Computed values

When the band of the N-C stretch of CH3 bonded to N (mixed with the skeletal bend at N bonded to two C and Hf; the highest in wavenumber of 3 such; one mode per cell) at the reacting site after the step N-H* + Hf(NEtMe)4 → N-Hf(NEtMe)3* + HNEtMe on β-phase Si₃N₄ (0001) surface with areal densities of 6.0 NH₂/nm² and 6.0 NH/nm² (cell covering 1.5 square nanometres) is calculated with r²SCAN+rVV10 (remark: not checked against measurements; the product may have lower forms), the infrared intensity per cell for polarization perpendicular to the surface is 1.1 km/mol.